1. single-silanol-terminated (101) surface of α-cristobalite SiO2 with a hydroxyl density of 4.9 nm⁻², etch step (*O)3SiF + H2O(g) + H2O(g) → (*O)2SiF(OH) + *OH + H2O(g) (H2O breaking the Si-O back bond, with a second H2O as the proton's relay), simulation box with 1.63 nm² in-plane area: transition-state theory on HSE06-D3(BJ)//r²SCAN+rVV10 with a CCSD(T) cluster correction (remark: r2SCAN+rVV10 missed its lab check on barriers; the products lie above the transition state) base-10 logarithm of the first-order rate constant in s⁻¹ for reaction of the adsorbed reactant at 25 °C -14.9, base-10 logarithm of the first-order rate constant in s⁻¹ for reaction of the adsorbed reactant at 250 °C -3.9, base-10 logarithm of the first-order rate constant in s⁻¹ for reaction of the adsorbed reactant at 600 °C 1.9
2. reaction Mo(CH2CHCH2)Cp(CO)2* + H* → Mo(CH2CHCH2)(CO)2* + CpH* on Mo(321): r²SCAN+rVV10//rev-vdW-DF2 (remark: the same calculation in rev-vdW-DF2 missed its lab check; the barrier may be far too high, as the path may not begin at the reactant's lowest pose; only an estimate, as no saddle converged) activation barrier from reactants adsorbed at infinite separation 3.10 eV
3. an O vacancy holding one H in amorphous Ga-Zn oxide (Ga:Zn = 1:2), mean over sites: HSE06 (relaxed in HSE06) (remark: a learned potential made the glass; not checked against measurements) lowest saddle-point energy relative to the metal-bound H state for a single hop to a hydroxyl, q = +1 1.34 eV, lowest E_m for one H jump from metal to metal, charge +1 1.85 eV
4. N on O's site in amorphous Ga-Zn oxide (Ga:Zn = 1:5), at an O site originally bonded to Ga at 1.82 Å, Ga at 1.84 Å, Zn at 1.98 Å: HISS (remark: a learned potential made the glass; not checked against measurements, and a related check on crystals missed; one site in one model) reaction energy for filling the oxygen vacancy with ½N2 (charge state 0 → -1, Fermi level at the CBM, negative if favorable) -1.05 eV, reaction energy for filling the oxygen vacancy with ½N2 (charge state +2 → -1, Fermi level at the CBM, negative if favorable) -1.85 eV